Formula & Space group & experiment & Theory & Modulus of rigidity [GPa] & Modulus of elasticity [GPa] \\
\hline
monoclinic InGaTe₂ & #15 & - & r²SCAN+rVV10 & 14 & 35 \\
tetragonal PbCu₂O₄ & #88 & - & DFT-r2SCAN & 32 & 87 \\
monoclinic ScHf₆TaGe₁₆ & #5 & - & DFT-r2SCAN & 74 & 185 \\
triclinic BiIn₂O₃F₃ & #2 & - & DFT-r2SCAN & 44 & 117 \\
rhombohedral Ta₄Nb₃C₆ & #146 & - & DFT-r2SCAN & 179 & 440 \\
Hf5BN3 & P3m1 & - & DFT-PBEsol & 132 & 330 \\
tetragonal BiPaO₄ & #141 & - & DFT-r2SCAN & 64 & 173 \\
orthorhombic Cu₆PtO₈ & #71 & - & DFT-r2SCAN & 31 & 86 \\
triclinic Tm₃Bi₁₃O₂₄ & #1 & - & DFT-r2SCAN & 39 & 98 \\
orthorhombic Na₃AlTe₃ & #62 & - & r²SCAN+rVV10 & 13 & 33 \\
tetragonal Co₈Si & #139 & - & DFT-r2SCAN & 88 & 230 \\
La3CrRu9Rh2As36 & P-3 & - & DFT-r2SCAN & 91 & 221 \\
α-PbO2-type TiO₂ & - & TiO2 (phase not stated): Young's modulus = 282 GPa (ceramic, 298 K, extrapolated to zero porosity); TiO2 (tetragonal): shear modulus = 113 GPa (293 K, polycrystal average from single-crystal data) & r²SCAN+U & 98 & 258 \\
MgSnTe2 & R-3m & - & r²SCAN+rVV10 & 27 & 67 \\
tetragonal MgCo₁₀Zn₄Si₅ & #83 & - & DFT-r2SCAN & 106 & 266 \\
rhombohedral Li₃InO₃ & #167 & - & r²SCAN+rVV10 & 56 & 145 \\